First-principles data

Task: estimate the HSE06@PBE result for SnGe6SeTe6 in Cm (+4.5% uniaxial strain along [100], other dimensions held).
Answer: calculated band gap E_g 0.63 eV

Q: What does HSE06@PBE give for α-quartz BeF2 in P3121?
A: The calculated band gap E_g is 10.44 eV.

Q: What does DFT (PBEsol) give for trigonal GeSi7C8 in P3m1, No. 156 (sheared by +0.75% between the [1-100] and [0001] axes)?
A: The calculated band gap E_g is 1.84 eV.

Q: What does DFT (PBEsol) give for hexagonal RhMnAs in P-62m, No. 189?
A: The calculated band gap E_g is 0.00 eV.